First-principles data

At the r2SCAN level, Ti2MoRh intermetallic (Fm-3m) shows a mass per unit volume of 8.15 g/cm3, an E_hull (compound itself excluded from the hull) of 25 meV atom⁻¹, an E_coh per atom of 5.65 eV/atom and a DOS at EF of 0.95 per eV per atom. According to r2SCAN, of the electrons alone, at long wavelengths, sodium gold telluride (NaAu3Te2) (R-3m) has a refractive index anisotropy (Δn) of 0.342. At the r2SCAN level, CdPdIr2O6 (Cmmm) shows a mass per unit volume of 9.98 g/cm3, an E_hull (compound itself excluded from the hull) of 20 meV atom⁻¹, an E_coh per atom of 4.56 eV/atom and a DOS at EF of 0.30 per eV per atom. At the r2SCAN+rVV10 level, cobalt zirconium chloride (CoZrCl7) (C2/m) shows a V/N of 24.4 Å³ per atom.